Computed values

near-interface V_N, Si3N4 on the polar faces of Al0.25Ga0.75N, d = 1.4 Å from interface 1 on the Al0.25Ga0.75N side, metal-polar Al0.25Ga0.75N (0001) contacting Si3N4, 4×Ga coordination by HISS (remark: one site in one model; shallow levels aren't counted) -> stable charge state at the VBM of Al0.25Ga0.75N 3 e, lowest-energy charge state with the Fermi level at the Al0.25Ga0.75N CBM -1 e